Calculated properties

When initially bare Si(111), with adatoms and rest atoms (2×2), after adsorbing 5.2 Br per nm² (1.53 nm² cell) is calculated with r2SCAN+rVV10 (remark: a rebuilt layer, which a real surface needn't reach; this method missed its lab check on level shifts), the valence band maximum of the slab's upper half relative to vacuum is -5.63 eV and the LUMO level of the upper half of the slab relative to vacuum is -4.44 eV. We ran HSE06//r2SCAN+rVV10 on monolayer Cl-terminated Ge(111) (one Cl per top Ge atom) after uptake of a further 1.6 Cl atoms per nm² (1.25 nm² supercell) (remark: a rebuilt layer, which a real surface needn't reach; r2SCAN+rVV10 missed its lab check on level shifts) and found that its valence band maximum of the slab's upper half relative to vacuum is -6.52 eV and its LUMO level of the upper half of the slab relative to vacuum is -5.53 eV. We ran r2SCAN+rVV10 on initially bare GaN(10-10), after adsorbing 2.0 H per nm² (0.99 nm² cell) and found that its valence band maximum of the slab's upper half relative to vacuum is -5.85 eV and its LUMO level of the upper half of the slab relative to vacuum is -3.80 eV.